Calculated properties

crystal; symmetry; system; theory; result
tetragonal Cs2TlScCl6; P4/mmm; -; rSCAN; mean density of states in a window of roughly ±0.2 eV centred on EF 0.171 states/eV per atom
tetragonal Ta2FeCu; P4/mmm; -; HISS; "mean density of states in a window of roughly ±0.2 eV centred on EF 0.556 states/eV per atom; spin polarization around the Fermi energy 46.80 %; maximum atom-resolved spin moment 2.293 Bohr magnetons"
β-ZrSi; -; +2.25% uniaxial strain along [100], other dimensions held; r2SCAN-L; "mean density of states in a window of roughly ±0.2 eV centred on EF 0.283 states/eV per atom; average electron speed at the Fermi level 4.443 10⁵ m/s; ΔE vs. the undeformed cell 5.936 meV/atom; uniaxial tensile stress (negative in compression) 4.884 GPa"
rhombohedral Zr2NbMo3; R-3m; -; DFT (r2SCAN); "mean density of states in a window of roughly ±0.2 eV centred on EF 0.632 states/eV per atom; polycrystalline shear modulus in the Voigt-Reuss-Hill approximation 59.40 GPa; E_VRH 160.7 GPa; C11 270.6 GPa; C12 148.2 GPa; C13 132.7 GPa"